Task: estimate the BEEF-vdW result for Al3 Au1 Sc2 (No. 166).
Answer: E_form -0.6 eV per atom

Task: estimate the TM result for B2 VRu (Pm-3m).
Answer: electronic density of states near the Fermi level (within about 0.2 eV) 1.617 states/eV per atom and mean carrier speed at the Fermi energy 3.040 10⁵ m/s